Within r2SCAN meta-GGA, the (11-20) surface of HfTi2C2N in P3m1 (9.3 Å film) is found to have a surface energy γ of 3.6 J/m².
Within HISS, a (100) slab of magnesium zinc oxide (Mg3ZnO4) in Imm2 (t_film = 7.0 Å) (remark: doubtful: it includes the strain energy of another functional's geometry) is found to have a surface energy γ of 1.3 J/m².